Computed values

A Zr_Hf center in Hf2Ge in I4/mcm, no. 140 (1 of 16 replaced) was studied in PBEsol, where its near-Fermi-level density of states (DOS, window half-width ≈ 0.4 eV) equals 0.454 states/eV per atom.